First-principles data

According to PET-OMAD-S (machine-learned potential), ordered AlAs0.2Sb0.8 in I-4m2, tetragonal has a volume of 27.8 Å³ per atom.
At the PBEsol level, Nb4Rh4Sn3Sb in P-43m, cubic shows a formation energy of -0.48 eV per atom.
According to LDA, Bi2OS2 in Ibam, orthorhombic (shear strain of +1.5% between the [100] and [001] directions) has an energy relative to the unstrained cell of 0.256 meV/atom and a shear stress of 0.255 GPa.
According to PBEsol, Pt2CdCu in P4mm, tetragonal (with the lattice vectors of Pt2AuCu) (remark: doubtful) has a phonon-limited resistivity at 300 K of 5.4 μΩ cm.
According to PBEsol, BeCdGe2P4 in I-4, tetragonal has a lowest optical phonon at the zone centre (negative if imaginary) of 88.67 cm⁻¹.
According to PBEsol, Mg2Nb2O7 in C2/m, monoclinic has a bulk modulus of 109 GPa.
According to rMS-RPBEl, CoPdNi2 in R3m, rhombohedral has a density of states within about 0.2 eV of the Fermi level of 1.098 states/eV per atom, a mean Fermi velocity of 3.189 10⁵ m/s, a spin polarisation near the Fermi level of -68.25 % and a largest spin moment on one atom of 1.962 μB.
At the BEEF-vdW level, HfPdCuGe2 in I-4m2, tetragonal shows a volume of 16.5 Å³ per atom.